Simulation summary

| Crystal | Space group | Case | Method | Result |
|---|---|---|---|---|
| CuFeSeTe | Pmm2 | -1.6% (001) biaxial strain | rev-vdW-DF2 | longest center-to-vertex distance in the Se coordination polyhedron 2.418 Å; (001) out-of-plane strain 1.478 % |
| Sn2SSe3 | P2/m | +2.4% biaxial strain in the (001) plane | PBE+D3(BJ) | longest center-to-vertex distance in the Se coordination polyhedron 2.747 Å; (001) out-of-plane strain -2.932 % |
| Mo4S4SeTe3 | Pm | +0.5% (001) biaxial strain | r2SCAN+D3(BJ) | longest center-to-vertex distance in the Se coordination polyhedron 2.549 Å; (001) out-of-plane strain -0.232 % |
| barium copper tin selenide (BaCu2SnSe4) | Ama2 | -2.4% (100) biaxial strain | GGA-PBE | longest center-to-vertex distance in the Se coordination polyhedron 2.610 Å |
| Fe3Ni3Se8 | C2/m | -4.5% (001) biaxial strain | DFT-LDA | longest center-to-vertex distance in the Se coordination polyhedron 2.460 Å; (001) out-of-plane strain 4.033 % |
| Cd2SeSO8 | Amm2 | -0.8% biaxial strain in the (001) plane | GGA-PBE | longest center-to-vertex distance in the Se coordination polyhedron 1.695 Å; (001) out-of-plane strain 0.815 % |
| CrNbS2Se2 | P2/m | -1.2% [010] uniaxial strain | rev-vdW-DF2 | longest center-to-vertex distance in the Se coordination polyhedron 2.594 Å; mean ε_trans 0.282 % |
| ordered Sn0.5Ge0.5Se | Pmn21 | +2.4% (010) biaxial strain | rev-vdW-DF2 | longest center-to-vertex distance in the Se coordination polyhedron 2.817 Å; (010) out-of-plane strain -1.247 % |